{"compound": "Sc₉Ni₅Ge₈", "space_group": "Immm", "system": "relaxed using the r2SCAN functional, a the shortest axis and c the longest", "method": "r²SCAN + Boltzmann transport with a constant mean free path", "remark": "this method missed its lab check; may not be converged; so anisotropic that a polycrystal's value can lie far from the mean", "apparent charge-carrier density from the modulus of the mean Hall constant at 295 K [×10²² cm⁻³]": 2.92, "Hall mobility per nm of mean free path at 295 K [cm2/V·s]": 0.819}
{"compound": "Hf₂Ga", "space_group": "I4/mcm", "system": "r2SCAN-relaxed structure", "method": "LAK", "average Fermi velocity [×10⁵ m/s]": 4.34}